[HSE06 hybrid DFT] CsCu3O2 in #164, Pt replacing Cu (PtCu), 11.1% Pt: calculated widest gap near the Fermi level = 1.428 eV, calculated gap between filled and empty levels = 1.049 eV, net spin moment of the cell = 1 μB, largest spin moment on one atom = 0.397 μB
[DFT (PBEsol)] WCo3 in I4/mmm, (100) surface, 5.3 Å film: work function = 4.85 eV
[HSE06 hybrid DFT] Lu2O4Zn in #12, neutral native Lu interstitial (Lu_i), 28-atom cell: calculated widest gap near the Fermi level = 1.011 eV, calculated gap between filled and empty levels = 1.011 eV, net spin moment of the cell = 1 μB, largest spin moment on one atom = 0.056 μB
[DFT (PBEsol)] CNbRuZr in #187, Ta replacing Nb (TaNb), 1 in 8: substitution energy = -0.18 eV
[HSE12s+SOC] Al2GaInO6(001) surface in #15, 5.2 Å film: ionization energy = 7.95 eV
[HISS] As2Ga3In2N3(010) surface in #8, 5.4 Å film: ionization energy = 5.86 eV
[EAM (force field)] Au2Pt3 in #166: shear modulus (Hill average) = 41.18 GPa, Young's modulus (Hill average) = 115.0 GPa, elastic constant C11 = 237.8 GPa, elastic constant C12 = 150.2 GPa, elastic constant C13 = 147.7 GPa, elastic constant C33 = 309.0 GPa
[r²SCAN+rVV10] Br4NbOTl in #5, two-dimensional (2D) nanosheet, 2 layers: mean distance to the nearest neighbour = 2.438 Å, height between the outermost atoms = 9.879 Å, mean spacing of the layers = 6.244 Å
[HISS] Hf2Te, film with its surfaces parallel to the (100) planes, about 8 Å thick (remark: doubtful: this k-mesh is coarse for a metal): work function = 4.02 eV
[MACE-MPA-0 (machine-learned potential)] Pd3Pt4Ru in #139: energy of formation = 0.00 eV/atom
[HSE06 hybrid DFT] celestine (O4SSr): energy of formation = -2.31 eV/atom; vs experiment: formation enthalpy -1453.1 kJ/mol, or -2.5101 eV/atom (298 K)
[r2SCAN meta-GGA] PtTe2 in #164, Re replacing Pt (RePt), 1 in 9: density of states within about 0.4 eV of the Fermi level = 0.383 states/eV per atom
[HSE06 hybrid DFT] Hf3N3Zr in #160 (remark: doubtful: it includes the strain energy of another functional's geometry): energy of formation = -1.55 eV/atom
[SCAN+rVV10] As5Ga4In2P in #156, neutral missing Ga atom (VGa) (site 4 of 4), 36-atom cell: calculated gap between filled and empty levels = 0.000 eV
[HSEsol] Ag2Cd4GaInSe8 in #38: calculated band gap = 1.15 eV
[vdW-DF-C09] In5IrZr in #123, neutral native Zr interstitial (Zr_i), 28-atom cell, from the pure elements (remark: doubtful: it includes the strain energy of another functional's geometry): defect formation energy = 0.79 eV
[DD-RSH-CAM] Cd3KLiO4 in #8, P replacing O (PO) (site 1 of 4), 1 in 12: calculated widest gap near the Fermi level = 2.091 eV, calculated gap between filled and empty levels = 2.091 eV, net spin moment of the cell = 1 μB, largest spin moment on one atom = 0.475 μB
[WC] Br2Cl4Cs2S(101) surface in #139, 11.9 Å film: ionization energy = 6.12 eV
[r²SCAN+D3(BJ)] O3Sr2Zn in #62: calculated widest gap near the Fermi level = 3.366 eV, calculated gap between filled and empty levels = 3.366 eV
[HSE06 hybrid DFT] In4AlP3As2 in Imm2, neutral P vacancy (next to 2 Al and 2 In), 30-atom cell (remark: doubtful: the moment doesn't fit the electron count, so bands are partly filled on this k-mesh): calculated widest gap near the Fermi level = 0.905 eV, calculated gap between filled and empty levels = 0.000 eV, net spin moment of the cell = 0.501 μB, largest spin moment on one atom = 0.074 μB
[mBEEF] Ag3Al4AuSr2 in #21, In replacing Al (InAl) (site 2 of 3), 1 in 12 (remark: doubtful: it includes the strain energy of another functional's geometry): substitution energy = -0.14 eV
[DFT (PBEsol)] BrClCuO2Sr2(100) surface in #107, 3.9 Å film: density of states within about 0.2 eV of the Fermi level = 0.248 states/eV per atom
[HSE06 hybrid DFT] BiCl6CsMn(11-20) surface in #149, 13.7 Å film: calculated band gap = 4.17 eV
[r2SCAN meta-GGA] BaCuSn(010) surface in #12, 8.7 Å film: calculated band gap = 0.00 eV
[HSE06 hybrid DFT] CMn2Sc2Si2 in #139, neutral C-on-Si antisite (CSi), 35-atom cell: density of states within about 0.4 eV of the Fermi level = 0.369 states/eV per atom, spin polarisation near the Fermi level = 4.06 %, net spin moment of the cell = 39.69 μB, largest spin moment on one atom = 3.255 μB
[r2SCAN meta-GGA] In2TiZn in #123, Mn replacing Ti (MnTi), 12.5% Mn: density of states within about 0.4 eV of the Fermi level = 0.377 states/eV per atom, spin polarisation near the Fermi level = 6.16 %, largest spin moment on one atom = 3.961 μB
[r2SCAN meta-GGA] HfCrFeAl in F-43m, (110) surface, 4.3 Å film (remark: doubtful): surface energy = 2.09 J/m2
[r2SCAN meta-GGA] BiLaTeY(11-20) surface in #160, 6.7 Å film: work function = 3.21 eV
[r2SCAN meta-GGA] PdSiTi in #62, Mo replacing Ti (MoTi), 25% Mo: lattice constant a = 6.319 Å, lattice constant b = 3.756 Å, lattice constant c = 7.363 Å, mean distance from the doped site to its 15 nearest neighbours = 2.930 Å, change in volume per atom = -0.891 %
[HSE06 hybrid DFT] CoFe6Mn2 in #148 (remark: doubtful): volume = 13.4 Å³/atom
[DFT (PBEsol)] YNbSi in P4/nmm, (100) surface, 5.9 Å film: surface energy = 2.01 J/m2
[PET-MAD-S 1.6 (machine-learned potential)] CaF6Ti in #225: energy of formation = -3.93 eV/atom